Computed values

* Ti(CH3)Cl3 + SiH2Cl2 → Ti(SiHCl2)(CH3)Cl2 + HCl (silylation, gas phase): ωB97X-D3(BJ) length of the newly formed Ti–Si bond in the first product 2.53 angstrom, Mayer bond order of the first product's new titanium–silicon bond 0.91, Ti Hirshfeld charge (first product) 0.40 e, length of the new hydrogen–chlorine bond in the second reaction product 1.28 angstrom, Mayer bond order (MBO) of the newly formed H–Cl bond in the second product 0.99